Simulation summary

MoCl5 adsorbed on a full inhibitor layer of ethanol (bound by EtOH + OH* → C2H5O* + H2O; 5.6 per nm²) on Cu2O(100) with 5.6 bridging OH per nm² (a model of copper's native oxide) (1.43 nm² cell) was studied in transition-state theory on r²SCAN+rVV10 (remark: not checked against measurements; the adsorbed precursor is ionized, so this holds only at about one per cell; with estimated vibrations), where its activation energy for molecular desorption from the Arrhenius equation at 400 °C equals 0.97 eV, its log10 of the desorption prefactor of the molecularly adsorbed species in s⁻¹ at 400 °C equals 16.5, its 250 °C rate constant for desorption as the intact molecule, as log10(k/s⁻¹) equals 7.2, its 400 °C rate constant for desorption as the intact molecule, as log10(k/s⁻¹) equals 9.3 and its 550 °C rate constant for desorption as the intact molecule, as log10(k/s⁻¹) equals 10.6.

An O atom (neighbours Ga at 1.88 Å (which has 4 O), In at 2.14 Å (6 O), In at 2.22 Å (5 O), In at 2.24 Å (6 O)) in amorphous In-Ga-Zn oxide (In:Ga:Zn = 10:1:1) (defect-free, quenched sample 1, 1 eV broadening, energy scale calibrated to ZnO's measured peak) was studied in r²SCAN with a full core hole (remark: not checked against measurements; a learned potential made the glass), where its O K-edge XANES peak height (absolute cross section, peak 1 of 2) equals 1.21 Mb and its σ_abs at O K-edge peak 2 of 2 equals 0.85 Mb.

Within DFT-HSE06, a Zr vacancy in zircon (ZrSiO4) (charge -3, spin 1/2, about Cs symmetry, nucleus: Zr with 8 O at 2.10 to 2.31 Å, 4.22 Å from the atom with the most spin) (remark: this charge is never the stable one; the state is in doubt) is found to have a ⁹¹Zr quadrupole coupling constant C_Q of -27.0 MHz, a quadrupole asymmetry parameter of 0.41 and a Voronoi spin population of the atom of 0.000 electrons.

An In atom (bonded to 5 O; 2.30 Å from the defect) at an O vacancy holding two H (charge +2; as one H on metal and a hydroxyl; the missing O was bonded to 3 In; nearest metals In at 2.0 Å, In at 2.1 Å, In at 2.3 Å, Zn at 3.1 Å and In at 3.2 Å) in amorphous InGaZnO4 was studied in DFT-r2SCAN (remark: such values missed their lab check, which had only other elements; a learned potential made the glass), where its C_Q(¹¹⁵In) equals 337 MHz and its η (EFG) equals 0.71.

Al at the symmetric Σ5 (210)[001] tilt GB in Mo (bcc) (substitutional (Mo replaced), solute loading 1.13 atoms per nm²) was studied in r²SCAN + Landauer transport (remark: this method missed its lab check on pure metals' clean boundaries; may not be converged), where its solute contribution to the specific grain boundary resistance equals 0.017 fΩ m², its resistance-area product equals 0.963 fΩ m², its ⟨R⟩, average electron reflection probability equals 53.9 % and its Landauer conductance per unit area equals 0.5592 ×10¹⁵ S/m².

Within DFT-r2SCAN, a Hf-on-Al substitution in wurtzite aluminum nitride (P63mc) (minimum-energy configuration at every charge state) (remark: not checked against measurements) is found to have a (+/0) donor level above the valence band of 4.32 eV, a pressure coefficient of ε(+1/0) − E_V of 10 meV/GPa and a linear pressure coefficient of E_CBM − ε(+1/0) of 32 meV/GPa.

Isopropoxodimethylaluminium adsorbed on a full inhibitor layer of bis(dimethylamino)dimethylsilane (bound by SiMe2(NMe2)2 → SiC6H17N2* + ½ H2; 1.9 per nm²) on bare Ru(0001) (1.57 nm² cell) was studied in r²SCAN+rVV10, where its d(Al_mol···N_inh), shortest equals 2.08 Å, its precursor Al height above the top non-hydrogen atom of the undisturbed layer equals 0.6 Å and its net Bader charge on the adsorbed molecule equals 0.00 e.

Tricarbonyl(trimethylenemethane)ruthenium adsorbed on Si(100)-(2×1) with H-Si-Si-H surface dimers (one H per dimer atom) (surface cell area 1.18 nm²) was studied in optB88-vdW//r²SCAN+rVV10 (remark: not checked against measurements), where its molecular adsorption energy (negative if bound) equals -0.52 eV.

Sn(NMe2)4 adsorbed on Si0.5Ge0.5(100), with OH on each dimer's Si and H on its Ge, on alternate sides of the row (undissociated, 0.82 molecules/nm²) was studied in rev-vdW-DF2//r²SCAN+rVV10 (remark: not checked against measurements; one random arrangement of the alloy; at best metastable, as a reacted form is lower in r2SCAN+rVV10), where its adsorption energy (negative if bound) equals -1.09 eV.

atomic H adlayer on Si-terminated NiSi2(111) (supercell area of 1.15 nm²) was studied in rev-vdW-DF2, where its φ (coverage 7.8 nm⁻²) equals 4.84 eV, its mean net charge per adsorbate from Bader analysis, coverage 7.8 per nm² equals -0.60 e, its φ (coverage 10.4 nm⁻²) equals 4.62 eV, its mean net charge per adsorbate from Bader analysis, coverage 10.4 per nm² equals -0.52 e, its φ (coverage 13.0 nm⁻²) equals 4.55 eV and its mean net charge per adsorbate from Bader analysis, coverage 13.0 per nm² equals -0.52 e.

Within optB88-vdW//r²SCAN+rVV10, the reaction Ta(NtBu)(NMe2)3 → Ta(NtBu)(NMe2)2* + NMe2* (Ta(NtBu)(NMe2)3 = (tert-butylimido)tris(dimethylamido)tantalum) at a full inhibitor layer of aniline (bound by aniline → C6H6N* + ½ H2; 2.0 per nm²), less one molecule per cell, on clean (110) facet of W (surface cell area 1.48 nm²) (remark: not checked against measurements) is found to have a final-state energy with products adsorbed, relative to reactants at infinite separation of -2.00 eV.

Within DFT-HSE06, a C-on-O substitution adjacent to a Ti-on-Ga substitution in monoclinic gallium oxide (minimum-energy configuration at every charge state) (remark: the pair may not be bound; its two charges lie on unlike sites or axes; not checked against measurements) is found to have a (3+/+) transition level above the valence band of 1.99 eV, a pressure coefficient of ε(+3/+1) − E_V of -9 meV/GPa and a linear pressure coefficient of E_CBM − ε(+3/+1) of 55 meV/GPa.

the gas-phase dissociative ionization e⁻ + MoOCl(NMe2) → MoCl(NMe2) + O⁺ + 2 e⁻ was studied in CCSD(T)//ωB97X-D3(BJ) (remark: not checked against measurements; some of this molecule's thresholds have a large triples correction; a ground state's spin is unsure), where its 0 K thermochemical limit for the reaction equals 20.11 eV.

Within PBEsol + Boltzmann transport with a constant relaxation time, the lutetium gold germanide LuAuGe (P63mc) (cell and coordinates from the r²SCAN meta-GGA) (remark: the same calculation in r2SCAN missed its lab check on Hall coefficients for a constant mean free path; the mean Hall coefficient's sign depends on the scattering that is assumed) is found to have an ordinary Hall coefficient R_0 at 295 K in a weak field parallel to a (negative for electron-like carriers) of 55.8 ×10⁻¹⁰ m³/C, a R_H (ordinary, B → 0, B ∥ c, T = 295 K, negative if electron-like) of 70.1 ×10⁻¹⁰ m³/C and an orientationally averaged weak-field ordinary Hall coefficient at 295 K of 60.6 ×10⁻¹⁰ m³/C.

the cleavage of the Ga–As bond by H3PO4 in water for the GaCl2(H2O)-AsH2 cluster model of GaAs (3 additional explicit H₂O, etchant at 1 mol L⁻¹, path starting with binding of the new group at the metal center) was studied in r²SCAN-D4/SMD//B3LYP-D4 (remark: this method missed its lab check; the change with temperature is unreliable; the metal has fewer neighbors than in many solids, so may react far more easily than its film; the metal may hold too few waters; ωB97M-V's barriers on metals are below measured ones), where its log₁₀(k_TST/s⁻¹) per bond (80 °C, [etchant] = 1 M) equals 5.5 and its log₁₀(k_TST/s⁻¹) per bond (160 °C, [etchant] = 1 M) equals 5.3.

An In atom (bonded to 5 O at 2.10 to 2.25 Å) in amorphous In-Ga-Zn oxide (In:Ga:Zn = 5:1:6) (defect-free, quenched sample 2) was studied in DFT-r2SCAN (remark: such values missed their lab check, which had only other elements; a learned potential made the glass; the sign means little, as η is near 1), where its C_Q(¹¹⁵In) equals -217 MHz and its η (EFG) equals 0.96.

Within binary-encounter-Bethe (BEB) theory on Hartree-Fock orbitals with an ωB97M-V threshold, gaseous SiCl(OH)2 (name: chlorodihydroxosilicon) (remark: not checked against measurements) is found to have a total electron ionization cross section at 70 eV of 8.97 Å², a total electron ionization cross section at 100 eV of 8.90 Å², a total electron ionization cross section at 200 eV of 7.25 Å², a total electron ionization cross section at 500 eV of 4.34 Å² and a total electron ionization cross section at 1000 eV of 2.65 Å².

Within one-shot HSE06 on r²SCAN+rVV10 orbitals and geometries, a freestanding (110)-oriented monoclinic HfO2 (P21/c) thin film with a thickness of 8 cation layers (clean surface, 2×1 supercell) (remark: this method missed its lab check; the k-mesh can miss a band edge) is found to have a bulk-referenced ionization potential (average of the two surfaces) of 6.93 eV.

Within PBEsol (partly with r²SCAN force constants) + T-matrix and Boltzmann transport, an Ag-on-Ga substitution in zinc-blende gallium arsenide (charge -2, defect conc. 1E20 cm-3, w/o free-carrier scattering) (remark: the same calculation in r2SCAN missed its lab check on dopants that give free carriers; the defect's scattering is probably a little low) is found to have a loss of lattice thermal conductivity (LTC) at 300 K of 41 % and an increase in inverse thermal conductivity at 300 K of 19 m K/kW.

Bi adatom on a free-standing 1H-MoS2 monolayer with a nearest-neighbour S divacancy in the top layer was studied in r²SCAN+rVV10 (remark: not checked against measurements), where its top-to-bottom penetration barrier (E_b) from the as-landed adsorbed state equals 6.79 eV and its bottom-to-top penetration barrier (E_b) from the as-landed adsorbed state equals 4.43 eV.

The reaction Si-O + HCl → Si-Cl + H-O of one molecule with one Si-O bond in organosilicate glass (SiCOH) with two methyl groups to three Si (modelled as Si27C18O45H54) (at one 1.64 Å bond picked for a low product, with the attacked Si bonded to 3 O and 1 C, and the leaving O to 2 Si at an angle of 140° to the bond) was studied in rev-vdW-DF2 on r²SCAN+rVV10 geometries (remark: not checked against measurements; the glass is a bond-switching model), where its E(pre-reaction complex) − E(empty glass) − E(free molecule) equals -0.15 eV.

Within DFT-r2SCAN, Ru diffusing by the vacancy mechanism in titanium carbide (Fm-3m) (Ti-site substitutional–vacancy pair, vacancy also on the Ti site) (remark: this method missed its lab check; an upper bound; a lower path may be missing) is found to have an activation energy of diffusion at a fixed vacancy concentration of 4.50 eV.

Within r²SCAN ΔSCF on r²SCAN+rVV10 geometries, a surface Si atom (bonded to 3 O, and to N of the adsorbate; 1.4 Å below the adsorbate-free surface's top heavy atom) beside reacted HNCO (turned into CH2NO2 (with OH from the slab, on Si)) on OH-terminated α-cristobalite SiO2(101) bearing 4.9 single Si–OH groups per square nanometer (areal coverage of 0.61 per square nanometer) (remark: its lab check passed, but had no case like this; other products may be lower) is found to have a Si 2p3/2 core ionization energy (relative to the vacuum level of the surface with no adsorbate, calibrated using one experimental peak) of 108.65 eV, a Si 2p3/2 chemical shift referenced to the substrate's own Si 2p3/2 line of 0.01 eV, a Si 2p3/2 XPS shift due to initial-state effects, measured from the substrate's own peak of 0.07 eV and a final-state term of ΔE_B(Si 2p3/2) relative to the substrate peak of -0.06 eV.

Within r²SCAN+rVV10 with HSE06 band edges, Zr on In's site in zinc-blende InAs (F-43m) (remark: this method missed its lab check) is found to have a q_max (stable charge states) of 1 e and a lowest thermodynamically stable charge state of 0.00 e.

a freestanding (101)-oriented Hf0.5Zr0.5O2 thin film 8 cation layers thick, cut from the ferroelectric orthorhombic Pca2_1 phase (c as the polar axis, Hf layers alternating with Zr layers, each surface carrying 4 adsorbed H2O per 37 Å²) was studied in r²SCAN+rVV10 (remark: the same calculation in HSE06 missed its lab check; it may have no barrier to the lower form; some molecules are loosely bound and turn easily; sensitive to the arrangement of H; only metastable; the k-mesh can miss a band edge), where its ionisation energy from the bulk band edge (polarisation's positive face) equals 4.41 eV and its bulk-based ionization potential (IP) of the negative polar face equals 6.65 eV.

Within RPBE, copper at the coincidence-lattice interface of molybdenum (110) with the nitrogen-terminated (111) face of TiN (A = 0.98 nm² per solute, coincidence lattice of 14:13 surface meshes, azimuthal rotation 0.8°, TiN strained by 0.2% and -2.7%) (remark: not checked against measurements; an idealized interface, with no sites tried inside the TiN) is found to have a ΔE_seg for the most stable segregation site, bulk Mo substitutional reference (negative = attractive) of -0.32 eV.

gaseous AlCl2(hfac) (name: dichloro(hexafluoroacetylacetonato)aluminium) was studied in PBE0-D3(BJ)//ωB97X-D3(BJ) (remark: not checked against measurements), where its ionisation energy (vertical) equals 10.58 eV, its adiabatic ionisation energy equals 10.34 eV, its electron affinity (vertical) equals 2.38 eV, its EA_ad equals 2.94 eV and its vertical electron detachment energy of the anion equals 3.45 eV.

Within DFT (LDA), a 6-layer stack of InSe in AbbA BccB AbbA BccB AbbA BccB stacking (stacking listed bottom to top, anions in uppercase) (remark: not checked against measurements) is found to have a vertical distance between the adjacent surface atomic planes of layers 1 and 2, counted from the bottom of 2.862 Å, a vertical distance between the adjacent surface atomic planes of layers 2 and 3, counted from the bottom of 2.863 Å, a vertical distance between the adjacent surface atomic planes of layers 3 and 4, counted from the bottom of 2.868 Å, a vertical distance between the adjacent surface atomic planes of layers 4 and 5, counted from the bottom of 2.863 Å and a vertical distance between the adjacent surface atomic planes of layers 5 and 6, counted from the bottom of 2.864 Å.

O vacancy in the vicinity of the a-InGa3Zn2O8/a-Al2O3 interface (4.9 Å from interface 1 in a-InGa3Zn2O8, coordinated by 1 Ga, 1 In and 1 Zn) was studied in TASK (remark: one site in one model; a metastable level in HSE06; the glass itself may hold the carrier; the same calculation in HSE06 missed its lab check), where its E_t − E_v (+1/0), a-InGa3Zn2O8 equals 1.96 eV.

the gas-phase dissociative ionization e⁻ + PdH(acac) → PdH⁺ + acac + 2 e⁻ (acac: acetylacetonato) was studied in r²SCAN-D4//ωB97X-D3(BJ) (remark: not checked against measurements), where its 0 K thermochemical limit for the reaction equals 11.63 eV.

Within ωB97M-V/SMD//B3LYP-D4, HF + SiH(SiH3)3 → SiHF(SiH3)2 + SiH4 (in water) (undissociated solutes at 1 mol L⁻¹ in pure water, no explicit solvent molecules) (remark: checked against only a few measurements; the continuum hydrates HF too weakly) is found to have a ΔG of reaction (25 °C) of -92.4 kJ/mol and an electronic reaction energy ΔE of -83.6 kJ/mol.

Within CCSD(T)//ωB97X-D3(BJ), O atom elimination from TaOBr upon gas-phase electron capture to leave the TaBr⁻ anion (remark: not checked against measurements; a ground state's spin is unsure) is found to have a 0 K thermochemical limit for the reaction of 6.63 eV.